Computed values

zinc aluminum selenide (space group P-42c) / r²SCAN / electronic permittivity by r2SCAN 4.41
Li3HTeO5 (space group P-1) / r²SCAN / electronic permittivity by r2SCAN 3.08
LuZrO3F (space group R-3m) / r²SCAN / electronic permittivity by r2SCAN 4.18
LiGaI4 (space group P21/c) / r²SCAN / electronic permittivity by r2SCAN 4.03
Mg2NbN3 (space group P42/mnm) / r²SCAN / electronic permittivity by r2SCAN 4.29
Tl6Si2O7 (space group P-3) / r²SCAN / electronic permittivity by r2SCAN 4.41
ScF3 (space group P3121) / r²SCAN / electronic permittivity by r2SCAN 2.45
Bi2O3 (space group Fdd2) / r²SCAN / electronic permittivity by r2SCAN 5.41